Calculations on CuZnHgBSe4 (I-4) with HSE06 yield an E_f of -0.40 eV per atom.

Calculations on RuPt2AgCu4 (R-3m) (+1.5% biaxial strain in the (11-20) plane, other dimensions held) with PBEsol yield a net spin moment of 0.25 Bohr magnetons per atom.

Calculations on C7H5Br2NO2 (P-1) with mBEEF yield a calculated band gap of 3.01 eV.

With PBEsol, we obtain for TiTa2Mo (Immm) a volume per atom of 16.7 A^3/atom.

With HSE06, we obtain for Ga4BP5 (R3m) (at 9 GPa) a calculated lowest direct band-gap energy E_dir of 1.581 eV and a hole effective mass mh* harmonically averaged over directions of 0.248 m_e.

With PET-OMat-S (machine-learned potential), we obtain for the Fe-Rh-In compound FeRh2In3 (P4/mmm) (remark: not the ground state) a Hill-averaged shear modulus GH of 37.65 GPa, a Young's modulus (Voigt–Reuss–Hill average) of 101.9 GPa, an elastic tensor component C11 of 151.9 GPa, an elastic tensor component C12 of 107.4 GPa, an elastic tensor component C13 of 102.8 GPa and an elastic tensor component C33 of 123.3 GPa.

Calculations on C16H12O2Se9 (P-1) (at the lattice parameters of C16H12O2S9) with DD-PBE0 yield a calculated band gap of 2.11 eV.

Calculations on the strontium copper gold antimonide Sr4CuAuSb2 (P4/mmm) (at the lattice parameters of Sr4CuAuBi2) with r2SCAN yield a mean NN distance of 3.443 Å and a ⟨d⟩ from the Sb site to its 8 NNs of 3.445 Å.